When the band of the O-H stretch of weakly hydrogen-bonded OH bonded to Hf (2 modes per cell) at the reacting site after the step Mo(CO)6 → Mo(CO)5* + CO on hydroxylated (-111) face of monoclinic-phase HfO2 with singly coordinated OH at 2.3 nm⁻² and bridging OH at 2.3 nm⁻² (1.3 nm² surface cell) is calculated with r2SCAN+rVV10 (remark: such values missed their lab check in r2SCAN+rVV10; the product may have lower forms), the ω_harm (lowest mode of the band) is 3798 cm-1 and the highest harmonic normal-mode frequency within the band is 3805 cm-1.
When the band of the antisymmetric N-C stretch of CH3 bonded to N (3 modes per cell) at the reacting site after the step O-H* + Hf(NMe2)4 → O-Hf(NMe2)3* + HNMe2 on MgO(111) covered with bridging OH at 13.1 per square nanometre (0.9 nm² surface cell) is calculated with r2SCAN+rVV10 (remark: such values missed their lab check in r2SCAN+rVV10; the product may have lower forms), the ω_harm (lowest mode of the band) is 1156 cm-1, the highest harmonic normal-mode frequency within the band is 1169 cm-1, the harmonic vibrational frequency for an electric field normal to the surface is 1157 cm-1 and the harmonic IR band position for light polarized parallel to the surface is 1164 cm-1.
When the band of the Si-O stretch of OH bonded to Si (mixed with the motion of the slab's own bonds; 4 modes per cell) at the reacting site after the step B-O-H* + HfCl4 → B-O-HfCl3* + HCl (earlier: BCl3 binds at O-H and loses Cl as HCl, then H2O replaces the grafted group's Cl with OH, releasing HCl (twice)) on α-cristobalite SiO2(101) surface with 4.9 single silanol groups per nm² (1.6 nm² surface cell) is calculated with r2SCAN+rVV10 (remark: such values missed their lab check in r2SCAN+rVV10; the product may have lower forms), the ω_harm (lowest mode of the band) is 943 cm-1 and the highest harmonic normal-mode frequency within the band is 971 cm-1.
We ran r2SCAN+rVV10 on the band of the antisymmetric Si-N stretch of NH bonded to two Si (mixed with the bend of NH bonded to two Si; 9 modes per cell) on β-Si3N4(0001) with 6.0 NH2 and 6.0 NH per nm² (1.5 nm² cell) (remark: such values missed their lab check in r2SCAN+rVV10) and found that its ω_harm (lowest mode of the band) is 940 cm-1, its highest harmonic normal-mode frequency within the band is 966 cm-1, its harmonic vibrational frequency for an electric field normal to the surface is 940 cm-1 and its harmonic IR band position for light polarized parallel to the surface is 953 cm-1.
When the band of the in-plane vibration of H bonded to three Ru (2 modes per cell) at the reacting site after the step RuCp2 → C10H9Ru* + H* (RuCp2 dissociates at a C-H bond of a ring) on clean Ru(0001) (1.0 nm² surface cell) is calculated with r2SCAN+rVV10 (remark: such values missed their lab check in r2SCAN+rVV10; the product may have lower forms), the ω_harm (lowest mode of the band) is 814 cm-1 and the highest harmonic normal-mode frequency within the band is 821 cm-1.
When the band of the antisymmetric C-H stretch of CH3 bonded to O (4 modes per cell) at the reacting site after the step Si-H* + SiPh(OMe)3 → Si-SiPh(OMe)2* + MeOH on hydrogen-terminated silicon (100)-(2×1) with one hydrogen atom at each end of every dimer (1.2 nm² surface cell) is calculated with r2SCAN+rVV10 (remark: the product may have lower forms), the ω_harm (lowest mode of the band) is 3044 cm-1, the highest harmonic normal-mode frequency within the band is 3091 cm-1, the harmonic vibrational frequency for an electric field normal to the surface is 3053 cm-1 and the harmonic IR band position for light polarized parallel to the surface is 3067 cm-1.
When the band of the antisymmetric W-F stretch of F bonded to Mo and W (2 modes per cell) at the reacting site before the step WF5* → WF4* + F* (earlier: WF6 dissociates at its bond to F) on clean Mo(110) (1.1 nm² surface cell) is calculated with r2SCAN+rVV10 (remark: such values missed their lab check in r2SCAN+rVV10), the ω_harm (lowest mode of the band) is 503 cm-1 and the highest harmonic normal-mode frequency within the band is 523 cm-1.
We ran r2SCAN+rVV10 on the band of the antisymmetric C-H stretch of CH3 bonded to C (mixed with the antisymmetric C-H stretch of CH2 bonded to C and Zn; 3 modes per cell) at the reacting site before the step O-H* + O-ZnEt* → (O)2Zn* + C2H6 (earlier: ZnEt2 binds at O-H and loses Et as C2H6) on amorphous InGaZnO4 with 6.9 OH/nm² (1.2 nm² surface cell) (remark: such values missed their lab check in r2SCAN+rVV10; one small patch, and a learned potential made the glass) and found that its ω_harm (lowest mode of the band) is 3053 cm-1, its highest harmonic normal-mode frequency within the band is 3076 cm-1, its harmonic vibrational frequency for an electric field normal to the surface is 3053 cm-1 and its harmonic IR band position for light polarized parallel to the surface is 3075 cm-1.